Computed values

PBE+U predicts that Ba2MnO3F (space group P4/nmm) has a mean atomic volume of 16.2 Å3/atom. HSE06@PBE predicts that C-type yttrium sesquioxide (biaxially strained by +2.4% in the (001) plane) has a calculated lowest direct bandgap of 5.529 eV. Experiment gives unstrained Y2O3 (cubic, Ia-3) a band gap of 5.6 eV. r2SCAN predicts that SnSi₂ (space group Fm3̄m, no. 225) has a mean atomic volume of 23.0 Å3/atom. PBE gives Si6C5Ge (space group Cm) (at 8 GPa) a mean atomic volume of 11.5 Å3/atom. PBEsol predicts that Si6CGe5 (space group P3m1) (+1.5% biaxial strain in the (0001) plane) has a strain perpendicular to the (0001) plane of -0.615 %. PBEsol gives a sheet of Bi4S3Te3 (remark: doubtful) a conduction band minimum below the vacuum level of 4.38 eV. bond-order (force field) gives cadmoselite (cadmium(II) selenide) (biaxially strained by +0.8% in the (0001) plane) a minimum optical phonon frequency ω_min at the Γ point (imaginary modes negative) of 54.04 cm-1. PBEsol predicts that SnSi₃C₂Ge₂ (space group Pmm2, no. 25) has a mean atomic volume of 16.3 Å3/atom. LAK predicts that HfVO₄ (space group P2₁/c, no. 14) (remark: doubtful) has a N(E) within ~0.4 eV of EF of 0.188 states/eV per atom and a spin polarization near EF of 99.85 %. PBEsol predicts that NiCuAl₂ (space group P4/mmm, no. 123) has a bulk resistivity × MFP, directional mean of 10.83 10⁻¹⁶ Ω m², an in-plane ρλ product of 10.01 10⁻¹⁶ Ω m², a (ρλ)_c of 12.94 10⁻¹⁶ Ω m², a Poisson's ratio (Hill) of 0.302, a speed of sound (longitudinal, polycrystalline) of 6.401 km s⁻¹ and a S-wave velocity of the polycrystalline material of 3.411 km s⁻¹. PW91 gives Fe₂RuNi (space group R3̄m, no. 166) (at the lattice parameters of Fe₂CoNi) a net magnetic moment μ of 0.92 μB/atom. PBE predicts that La₂YAl₃O₉ (space group Cmmm, no. 65) (biaxially strained by -1.6% in the (001) plane) has a mean atomic volume of 10.6 Å3/atom. PBEsol gives BiAlO₃ (space group R3c, no. 161) (at the lattice parameters of BiFeO₃) a calculated lowest direct bandgap of 3.044 eV. PBEsol predicts that an atomically thin sheet of ordered AlSe₀.₅S₀.₅ has a conduction band minimum below the vacuum level of 4.07 eV. GW (G0W0@PBEsol) predicts that half-Heusler TiPtGe (space group F-43m) (-0.8% biaxial strain in the (001) plane) has a calculated lowest direct bandgap of 2.220 eV. revPBE gives Ta (elemental tantalum) (space group Im3̄m, no. 229) a N(E) within ~0.2 eV of EF of 1.357 states/eV per atom, a ⟨vF⟩ of 5.823 10⁵ m/s, a Hill shear modulus of 63.90 GPa, a Hill Young's modulus EH of 172.9 GPa, an elastic stiffness coefficient c11 of 264.4 GPa and an elastic stiffness coefficient c12 of 162.6 GPa. When it is measured, the shear modulus is 70 GPa, the Young's modulus is 186 GPa (body-centered cubic, 298 K), the C11 is 260.9 GPa (single crystal, 300 K, adiabatic) and the C12 is 160.9 GPa (bcc, 298 K).